Simulation summary

When Ca4MnN4 (Pnma, #62) is calculated with r2SCAN, the minimum manganese–nitrogen bond distance d_min is 1.66 angstrom and the minimum calcium–nitrogen bond distance d_min is 2.27 angstrom.

We ran r2SCAN on Ba2Pd4Ga3Si (P-4m2) (remark: metallic, and in good metals electrons carry most of the heat) and found that its B/G is 4.19, its v_l is 3.51 km/s, its sound velocity v_T (shear mode) is 1.49 km/s, its Debye-averaged speed of sound is 1.69 km/s, its Debye temp. is 182 K and its glass limit of κ_lat is 0.48 W/m-K.

We ran r2SCAN+U+rVV10 shifted to the HSE06 gap on Rb2CrI5 (Cm, #8) and found that its refractive index in the long-wavelength limit is 2.07, its high-frequency dielectric constant is 4.29, its real part of the complex refractive index at 589 nm is 2.15, its long-wavelength refractive-index anisotropy is 0.153, its birefringence at 589 nm is 0.240 and its photon energy hν at the 1 per micron onset of direct absorption is 1.66 eV.

When triclinic ditin pyrophosphate is calculated with r2SCAN with spin–orbit coupling, the VB spin splitting is 0.00 meV, the valence-band spin-splitting coefficient α is 0.00 eV Å, the energy separation of the spin-split conduction bands is 0.00 meV and the spin-splitting parameter α of the conduction band is 0.00 eV Å.

When ZnSc2O4 (Fd-3m, #227) is calculated with r2SCAN, the C11 is 248 GPa, the C12 is 123 GPa and the C44 is 95.0 GPa.

When Co4Ni7Ir (P-1, #2) is calculated with r2SCAN, the C24 is -3.7 GPa, the C25 is 45.0 GPa, the C26 is 0.0 GPa, the C34 is 2.7 GPa, the C35 is 11.5 GPa and the C36 is 4.6 GPa.

We ran r2SCAN on HfNbRu2 (P4/mmm, #123) and found that its volume magnetization μ_0M is 0.041 T and its spin polarization at E_F is 29 %.

We ran HSE06 on Na4UHf3S8 (R-3m) and found that its calculated bandgap energy is 0.00 eV.

When Sr2IrAl2 (R-3m) is calculated with r2SCAN, the ΔE_f is -0.52 eV per atom.

We ran r2SCAN on Nb2P4O15 (P-1, #2) and found that its ΔE(VB1–VB2) is 0.00 eV.

We ran r2SCAN on Lu2OsB6 (Pbam) and found that its per-atom electron population of the occupied Lu(5d) states is 2.1, its normalized first moment of the occupied Lu 5d projected density of states about E_F is -4.64 eV, its per-atom electron population of the occupied Lu(4f) states is 14, its normalized first moment of the occupied Lu 4f projected density of states about E_F is -4.55 eV, its per-atom electron population of the occupied Os(5d) states is 6.7 and its normalized first moment of the occupied Os 5d projected density of states about E_F is -3.91 eV.

When Y3Mg2Ag3 (Immm, #71) is calculated with r2SCAN, the minimum magnesium–silver bond distance d_min is 2.85 angstrom and the minimum yttrium–silver bond distance d_min is 3.09 angstrom.

We ran r2SCAN on BiO2 (P42/mnm) and found that its Drude plasma frequency is 3.65 eV, its v_F,rms is 4.72 ×10⁵ m/s, its figure of merit ρ_0λ is 17.9 ×10⁻¹⁶ Ω m², its smallest principal plasma frequency is 3.61 eV, its maximum plasma frequency is 3.67 eV and its best-axis ρλ is 17.2 ×10⁻¹⁶ Ω m².

When TiNb3(PO4)6 (P1, #1) is calculated with HSE06, the calculated smallest direct band-gap energy E_g,dir is 1.19 eV.

When GdAgGe (P-62m, #189) is calculated with r2SCAN, the per-atom electron population of the occupied Ge(4s) states is 1.4, the normalized first moment of the occupied Ge 4s projected density of states about E_F is -8.64 eV, the per-atom electron population of the occupied Ge(4p) states is 3.3 and the normalized first moment of the occupied Ge 4p projected density of states about E_F is -2.36 eV.

When Ti3CrB4 (Pmmm, #47) is calculated with r2SCAN with spin–orbit coupling, the spin magnetization is 0.18 T.